TaC (Fm-3m), interstitial F, F takes a site of C and pushes that atom out, under 1 bar each of HF and H2, if no compound forms by RPBE on rescaled r2SCAN geometries (remark: not checked against measurements) -> base-10 logarithm of the solid solubility of fluorine at 100 °C in atoms per matrix atom -80.6, base-10 logarithm of the solid solubility of fluorine at 400 °C in atoms per matrix atom -46.2, base-10 logarithm of the solid solubility of fluorine at 800 °C in atoms per matrix atom -30.2
cubic diamond (C), O$_{\mathrm{C}}$, charge +1, spin 1/2, about C3v symmetry, nucleus: C with 4 C at 1.54 to 1.55 Å, 2.52 Å from the atom with the most spin, mean of 6 alike by DD-PBE0 on HSE06 geometries -> isotropic HFCC for ¹³C 10.2 MHz, dipolar part of the ¹³C hyperfine interaction, (A∥ − A$_{iso}$)/2 1.35 MHz, N↑ − N↓ in the atom's Voronoi cell 0.009 electrons
tetragonal WSi2 (I4/mmm), (111) top surface, current along [1-10], single crystal with fully diffuse surfaces by r2SCAN + a Boltzmann size-effect model (remark: not checked against measurements; its bulk resistivity comes from a calculation that missed its lab check) -> square-wire resistivity at 295 K and 5 nm linewidth 70.5 uOhm cm, square-wire resistivity at 295 K and 10 nm linewidth 43.6 uOhm cm, square-wire resistivity at 295 K and 20 nm linewidth 29.1 uOhm cm
amorphous SiO2 with 4.1 Si-CH3 per nm², surface C atom (bonded to 3 H, and to B of the adsorbate; 1.2 Å above the adsorbate-free surface's top heavy atom) beside reacted BCl3 (split into CH3BCl2 (with CH3 from the slab, with no bond to the surface) and Cl (on Si)), coverage 0.69 per nm² by r2SCAN+rVV10 (remark: one small patch, and a learned potential made the glass; other products may be lower) -> minimum C–H bond length 1.09 Å, largest bonded C–H distance 1.10 Å, surface–adsorbate C–B bond length 1.55 Å
MoS$_2$ nanosheet one layer thick, carrying 5.7 F adatoms per square nanometre, reaction F(g) → F(surface), 1.40 nm² cell by rev-vdW-DF2//r2SCAN+rVV10 (remark: not checked against measurements; a rebuilt layer, which a real surface needn't reach; its electronic state is in doubt) -> ΔE$_r$ averaged over coverage from 0 to this value -2.97 eV
one N atom replacing one O atom in a-InGaZnO$_4$, at an O site originally bonded to Ga at 1.84 Å, Zn at 1.96 Å, In at 2.19 Å, Fermi level at the conduction band minimum, against ½N2 and ½O2 by HSE06 hybrid DFT (remark: a learned potential made the glass; not checked against measurements, and a related check on crystals missed; a single hole may be bound too weakly; one site in one model) -> ΔE$_f$ (charge 0) 4.45 eV
the reaction 13/3 TiSi2(s) + Ti(CH3CH(CH3)O)4(g) → 2 SiO2(s) + 20/3 SiC(s) + 16/3 TiC(s) + 14 H2(g) by rev-vdW-DF2 (remark: this method missed its lab check, putting depositions too far uphill) -> electronic reaction energy ΔE$_r$ -6.44 eV, thermodynamic driving force as ΔG of reaction at 200 °C, each gas at 1 bar -15.76 eV, thermodynamic driving force as ΔG of reaction at 300 °C, each gas at 1 bar -17.06 eV, thermodynamic driving force as ΔG of reaction at 400 °C, each gas at 1 bar -18.38 eV
anatase-phase TiO$_2$ doped with 3 Ti-site and 1 interstitial Ga per 12-formula-unit cell, lowest arrangement found, stress-free by DFT-LDA (remark: the same calculation in r2SCAN+rVV10 missed its lab check; the rutile cell can't hold a distortion that may lower it; these methods wrongly put other TiO2 phases below rutile) -> energy relative to rutile -12.2 meV per formula unit
the aqueous cleavage of the Si-Si bond of Si(OH)-Si at a corner of a ten-atom cage cut from silicon and capped with H, as on a (111) face (a cluster model of silicon) by water, 3 further explicit waters, in pure water, an alternative to the lowest path found, direct path with no adduct by r2SCAN-D4/SMD//B3LYP-D4 (remark: this method missed its lab check) -> largest free energy barrier at 25 °C measured from the reactants or any preceding minimum 92.6 kJ mol⁻¹
cubic Al$_3$Zr intermetallic (Pm-3m), Va$_{\mathrm{Zr}}$ by PBEsol + dilute-defect thermodynamics (remark: the same calculation in r2SCAN missed its lab check on diffusion in compounds) -> effective formation energy at 300 °C in the stoichiometric crystal 0.77 eV, E$_f$^eff (300 °C, 0.2 at.% excess Al) 0.00 eV, E$_f$^eff (300 °C, 0.2 at.% excess Zr) 1.41 eV
an isolated pair of neutral O and Cr atoms, lowest electronic state found, head-on collision, by centre-of-mass energy by scalar-relativistic LDA (remark: not checked against measurements) -> minimum internuclear distance at a collision energy of 1000 eV 0.3676 Å, minimum internuclear distance at a collision energy of 3000 eV 0.2281 Å
bare RuAl(110), surface Ru atom (bonded to 6 Al and 4 Ru, and to 2 C of the adsorbate; 0.2 Å above the adsorbate-free surface's top heavy atom) beside intact adsorbed thiophene, coverage 1.00 per nm² by RPBE ΔSCF on r2SCAN+rVV10 geometries (remark: its lab check passed, but had no case like this; at best metastable, as a reacted form is lower) -> Ru 3d5/2 core-level shift with respect to the substrate line 0.29 eV